Calculated properties

quartz (silica) (space group P3_221), F at an interstitial site (F_i), charge 0, spin 1/2, about C1 symmetry, nucleus: O with 2 Si at 1.68 to 2.04 Å, with the most spin
functional: HSE06
PAW-sphere p spin population of the atom: 0.663 electrons

monoclinic hafnia, Hf-site Ta (TaHf), charge -1, spin 1, about C1 symmetry, nucleus: O with 2 Hf at 2.00 to 2.07 Å and 1 Ta at 2.11 Å, 2.11 Å from the atom with the most spin
functional: HSE06
PAW-sphere p spin population of the atom: 0.009 electrons